Computed values

hexagonal InPbSb in P6$_3$mc, hexagonal, (0001) in-plane biaxial strain of -3% by r2SCAN+rVV10 → theoretical band gap 0.0 eV
orthorhombic BiVO$_4$ in Cmcm, orthorhombic by DD-r2SCANH → theoretical band gap 3.7 eV
HfZrV6Ge4 in Amm2 by mBEEF → theoretical band gap 0.0 eV
monoclinic TaPtS$_2$Se$_2$ in P2/m, monoclinic, external pressure of 2 GPa by HSE06+D3(BJ) → theoretical band gap 0.0 eV
C2H10BN in P21/c, at 3 GPa by r2SCAN+D3(BJ) → theoretical band gap 7.0 eV
MnIr3Al2 in P-3m1 by HSE06 → theoretical band gap 0.0 eV
CaAuGa6 in P4/mmm, +3% biaxial strain in the (001) plane, other dimensions held by r²SCAN → theoretical band gap 0.0 eV
Lu2InSi2 in Immm, on the lattice of Lu2AlSi2 by HSE06 → theoretical band gap 0.0 eV
trigonal Hf$_3$TiP$_4$ in P$\bar{3}$m1, trigonal by TM → theoretical band gap 0.0 eV
triclinic Cd$_2$Si$_2$PAs$_3$ in P1, triclinic by PBEsol → theoretical band gap 0.9 eV
trigonal Nb$_2$Ir$_3$Ru$_3$ in P$\bar{3}$m1, trigonal by SCAN → theoretical band gap 0.0 eV
theta-Al$_2$Cu in I4/mcm, tetragonal, (100) in-plane biaxial strain of -2.4% by r²SCAN → theoretical band gap 0.0 eV [experimental value: unstrained Al2Cu (Al2Cu type, I4/mcm): band gap 0 eV (a metal, no gap)]
ZrTi2SeS5 in Cm by HSE12 → theoretical band gap 1.2 eV
orthorhombic Pt$_5$Cu in Cmmm, orthorhombic, in the Pt$_5$Au lattice by WC → theoretical band gap 0.0 eV
trigonal Hg$_2$Be$_4$Se$_3$Te$_3$ in P3m1, trigonal by evGW@r2SCAN → theoretical band gap 0.8 eV
BaTa2Se2S4 in Cm, at 0.5 GPa by r2SCAN0 → theoretical band gap 2.6 eV